DFT results

Crystal, Case, Functional, Remark, ⁷⁵As isotropic hyperfine coupling constant a_iso [MHz], Axial hyperfine interaction parameter b for ⁷⁵As (where A∥ = a + 2b) [MHz]
GaAs, "complex formed by B replacing Ga and a Ga vacancy defect, charge -2, spin 1/2, about Cs symmetry, nucleus: As with 1 B at 2.13 Å and 2 Ga at 2.50 Å, with the most spin", DD-PBE0 on HSE06 geometries, the isotropic part lacks core polarization, 215, 158